Computed values

Calculations on a C interstitial defect adjacent to a C interstitial defect in diamond cubic elemental silicon (charge -1, C2h symmetry, local vibrational mode: the 3rd highest of 5) with RPBE at r²SCAN's lattice yield a harmonic frequency calculated in the 64-atom host supercell with one k-point of 728 cm⁻¹. With rev-vdW-DF2, we obtain for the band of the Si-O stretch of OH bonded to Si (mixed with the motion of the slab's own bonds; the higher in wavenumber of 2 such; one mode per cell) at the reacting site after the step O-SiH2I* + H2O → O-SiH2(OH)* + HI (earlier: SiH2I2 binds at O-H and loses I as HI) on Q³ α-cristobalite SiO$_2$(101) surface (4.9 SiOH nm⁻²) (A$_{cell}$ = 1.6 nm²) (remark: such values missed their lab check in r2SCAN+rVV10; the product may have lower forms) a harmonic frequency of 920 cm⁻¹.